DFT results

When S on Si's site next to S on Si's site in diamond cubic Si (Fd-3m) (charge +1, spin 1/2, about D3d symmetry, nucleus: Si with 4 Si at 2.35 to 2.37 Å, 2.36 Å from the atom with the most spin, mean of 12 alike) is calculated with DFT-HSE06 (remark: probably depends on the cell's size; sensitive to the k-mesh; the isotropic part lacks core polarization), the ²⁹Si isotropic hf coupling (Axx + Ayy + Azz)/3 is 3.27 MHz and the anisotropic HF interaction constant b for ²⁹Si (defined by A∥ = a + 2b) is -0.33 MHz.

When C on Si's site next to P on Si's site in 4H-SiC (P63mc) (4H polytype, charge 0, spin 1/2, on the quasi-cubic site of Si and the quasi-cubic site of Si, about C1 symmetry, nucleus: Si with 4 C at 1.88 to 1.90 Å, 2.68 Å from the atom with the most spin) is calculated with r²SCAN on HSE06 geometries (remark: this charge is never the stable one; the isotropic part lacks core polarization), the ²⁹Si isotropic hf coupling (Axx + Ayy + Azz)/3 is -43.7 MHz and the anisotropic HF interaction constant b for ²⁹Si (defined by A∥ = a + 2b) is -2.83 MHz.

When Si-site Ta in zincblende Si0.5Ge0.5 (an ordered alloy, charge 0, spin 1/2, about D2d symmetry, nucleus: Si with 4 Ge at 2.40 Å, 3.95 Å from the atom with the most spin, mean of 4 alike) is calculated with DD-PBE0 on HSE06 geometries (remark: the isotropic part lacks core polarization), the ²⁹Si isotropic hf coupling (Axx + Ayy + Azz)/3 is -1.12 MHz and the anisotropic HF interaction constant b for ²⁹Si (defined by A∥ = a + 2b) is 0.28 MHz.

We ran PBEsol on HSE06 geometries on B on Si's site next to Hf on Si's site in beta-Si3N4 (P63/m) (charge 0, spin 1/2, about Cs symmetry, nucleus: Si with 4 N at 1.69 to 1.76 Å, 1.76 Å from the atom with the most spin) (remark: the isotropic part lacks core polarization) and found that its ²⁹Si isotropic hf coupling (Axx + Ayy + Azz)/3 is 15.4 MHz and its anisotropic HF interaction constant b for ²⁹Si (defined by A∥ = a + 2b) is 0.45 MHz.